Computed values

DFT-PBE gives an atomically thin sheet of Bi3Sb3Se5S4 a harmonic mean of the directional hole effective masses of 1.413 m₀ and a mixing enthalpy ΔH_mix with respect to BiSbS3 and BiSbSe3 in the same 2D structure of 0.853 meV per atom.